When WMo₂Cr (space group F4̄3m) (-1.5% biaxial strain in the (001) plane) is calculated with LDA, the E_strain is 11.82 meV per atom and the average in-plane stress (tensile positive) is -9.348 GPa.
We ran r²SCAN+D3(BJ) on SnPt₂S₄Se₂ (space group P3m1) (-3% uniaxial strain along [1-100]) and found that its E_strain is 8.561 meV per atom and its uniaxial stress (+ tensile, − compressive) is -4.284 GPa.
When MgAg₂GeSe₄ (space group I4̄) (-0.8% uniaxial strain along [100]) is calculated with r²SCAN+D3(BJ)-ATM, the E_strain is 0.127 meV per atom and the uniaxial stress (+ tensile, − compressive) is -0.200 GPa.
When CdIn₂GeSbAs₃ (space group Cm) (-1.5% uniaxial strain along [010]) is calculated with r²SCAN, the E_strain is 1.414 meV per atom and the uniaxial stress (+ tensile, − compressive) is -1.023 GPa.
When SrH₂PbO₂BrCl (space group Cm) (+1% uniaxial strain along [100]) is calculated with MS0, the E_strain is 0.080 meV per atom and the uniaxial stress (+ tensile, − compressive) is 0.308 GPa.
When MgZn₂O₃ (space group P3m1) (+1% biaxial strain in the (0001) plane) is calculated with r²SCAN, the E_strain is 1.882 meV per atom and the average in-plane stress (tensile positive) is 2.530 GPa.
We ran GGA-PBEsol on ordered Sn₀.₅Si₀.₅O₂ (space group Cmmm) (+1.5% shear strain between [001] and [010]) and found that its E_strain is 0.567 meV per atom and its τ is 1.207 GPa.
We ran r²SCAN on YCuSnSe2S (space group Cc) (+2.4% biaxial strain in the (100) plane, other dimensions held) and found that its E_strain is 8.064 meV per atom and its average in-plane stress (tensile positive) is 2.111 GPa.